Calculated properties

wurtzite indium mononitride, mercury replacing indium (HgIn), 1 of 18 replaced by DFT-LDA -> substitution energy 3.3 eV
Ag2Al5 (R-3m), neutral aluminum vacancy (VAl) (site 1 of 3), 28-atom supercell, Al-rich conditions by MACE-MPA-0 (machine-learned potential) -> formation energy 0.7 eV